First-principles data

Within RPBE at r2SCAN's lattice, a vacancy of La next to interstitial H in hexagonal La2O3 (P-3m1) (charge -2, C1 but nearly Cs symmetry, local vibrational mode: the 2nd highest of 3, a bend or wag of H across its bond to O) is found to have a harmonic vibrational frequency of 626 cm⁻¹.